First-principles data

| Crystal | Symmetry | Functional | Remark | Result |
|---|---|---|---|---|
| TiN(100) (Fm-3m)/KPrS2(10-14) (R-3m) interface | - | r²SCAN+rVV10 | this method failed a lab check: work of separation | work of separation 0.593 J/m^2 |
| GeTe(11-20) (R3m) on top of BN(0001) (P63/mmc) | - | r²SCAN+rVV10 with HSE06 band edges | - | band offset VBM(GeTe) − VBM(BN) 2.14 eV; band offset CBM(GeTe) − CBM(BN) -2.67 eV |
| F-43m ZnSe(110) on I-42d CuInS2(110) | - | r²SCAN+rVV10 with HSE06 band edges | - | band offset VBM(ZnSe) − VBM(CuInS2) -0.362 eV; band offset CBM(ZnSe) − CBM(CuInS2) 0.791 eV |
| RuSe2(100) (Pa-3) on top of SrTiO3(100) (Pm-3m) | - | r²SCAN+rVV10 with HSE06 band edges | - | band offset VBM(RuSe2) − VBM(SrTiO3) 1.54 eV; band offset CBM(RuSe2) − CBM(SrTiO3) -0.567 eV |
| BaCu2O2(001) (I41/amd) on top of ZnSe(100) (F-43m) | - | r²SCAN+rVV10 with HSE06 band edges | - | band offset VBM(BaCu2O2) − VBM(ZnSe) -0.312 eV; band offset CBM(BaCu2O2) − CBM(ZnSe) -0.0696 eV |
| RbLuO2(10-14) (R-3m)/ZnWO4(110) (P2/c) interface | - | r²SCAN+rVV10 | - | work of separation 1.20 J/m^2; shortest film–substrate distance 1.86 Å; dipole-induced potential shift at the interface -3.37 eV |
| kappa-phase Hf9W4B | - | DFT (PBEsol) | - | volumetric mass density 14.84 g/cm³; energy relative to competing phases 25 meV per atom; DOS at EF 0.68 per eV per atom |
| CaF2(110) (Fm-3m)/SiO2(10-10) (P3221) interface | - | r²SCAN+rVV10 | - | shortest film–substrate distance 1.60 Å |
| R-3 CrBr3(0001) on Fm-3m SrSe(100) | - | r²SCAN+rVV10 | - | work of separation 0.277 J/m^2; shortest film–substrate distance 3.74 Å; dipole-induced potential shift at the interface 0.237 eV |
| Fm-3m Cu(100) on Cmc21 Bi2SiO5(100) | - | r²SCAN+rVV10 | - | shortest film–substrate distance 1.94 Å; dipole-induced potential shift at the interface 0.776 eV |
| Ga0.3125Al0.6875N–AlN heterointerface, coherently strained to (10−10)-oriented AlN | - | HSE06 with spin–orbit coupling | - | band offset CBM(AlN) − CBM(Al0.6875Ga0.3125N) 0.481 eV; calculated Eg(Al0.6875Ga0.3125N) 4.86 eV; calculated Eg(AlN) 5.64 eV |
| BaSb2O6(10-11) (P-31m) on top of Al2O3(01-12) (R-3c) | - | r²SCAN+rVV10 with HSE06 band edges | - | band offset VBM(BaSb2O6) − VBM(Al2O3) -0.296 eV; band offset CBM(BaSb2O6) − CBM(Al2O3) -3.63 eV |
| Pd(001)/CaCO3(10−14) (calcite structure) | - | r²SCAN+rVV10 with HSE06 band edges | - | ΦBn 4.15 eV |
| Sr2TiO4(110) (I4/mmm)/MgWO4(010) (P2/c) interface | - | r²SCAN+rVV10 | - | work of separation 0.995 J/m^2; shortest film–substrate distance 1.95 Å; dipole-induced potential shift at the interface -0.550 eV |
| scandium disilicate | P21/c | a fit to the RPA's screening (on r²SCAN's bands) | - | range-separation parameter μ 1.43 Å⁻¹ |
| P63/mmc Zr(0001) on P63/mmc Mg(0001) | - | r²SCAN+rVV10 | - | work of separation 2.24 J/m^2; shortest film–substrate distance 2.96 Å; Φ(Zr) − Φ(Mg) 0.518 eV |